At the DFT-PBEsol level, Hf2Ta3Nb2C7 (hafnium tantalum niobium carbide) (space group No. 107) shows a density of states within about 0.4 eV of the Fermi level of 0.301 states/eV per atom, a shear modulus (Hill average) of 219.4 GPa, a Young's modulus (Hill average) of 532.2 GPa, an elastic constant C11 of 589.7 GPa, an elastic constant C12 of 224.6 GPa and an elastic constant C13 of 113.1 GPa.

At the rMS-RPBEl level, the Hf-Cu-Al compound HfCuAl2 (space group No. 123) shows a density of states within about 0.4 eV of the Fermi level of 0.369 states/eV per atom.